Simulation summary

| formula | space group | functional | compression modulus [GPa] |
|---|---|---|---|
| OsBr₃ | P6₃/mcm | r²SCAN+D3 | 19 |
| MgGa₄GeP₆ | C222 | r2SCAN | 82 |